Calculated properties

[LDA] MgSiAsP (space group No. 24): volume = 22 Å³/atom
[r2SCAN] Mg2SnSe4 (space group I-42m): volume = 29 Å³/atom
[CHGNet 0.3.0 (machine-learned potential)] GaSc2N3 (space group No. 164), -0.5% biaxial strain in the (0001) plane: volume = 11 Å³/atom
[MACE-MPA-0+D3(BJ) (machine-learned potential)] BaSrSe2O6 (space group R-3): volume = 18 Å³/atom
[PBEsol] Ca3Cd2Cu2As4 (space group P-3m1): volume = 21 Å³/atom
[r2SCAN] GaScZnSe3Te (space group No. 1): volume = 28 Å³/atom
[HSE06+D3(BJ)] gallium monochloride (space group No. 12): volume = 27 Å³/atom
[LDA] half-Heusler FeTaSb: volume = 17 Å³/atom
[SCAN+rVV10] BeCsP (space group No. 129): volume = 23 Å³/atom
[rev-vdW-DF2] ordered PbS0.5Se0.25Te0.25 (space group No. 99), +4.5% uniaxial strain along [100]: volume = 31 Å³/atom
[PBEsol] PbCdSn2Se4 (space group C2/m): volume = 26 Å³/atom
[PBEsol] ordered CdGe0.5Si0.5As2 (space group No. 121): volume = 24 Å³/atom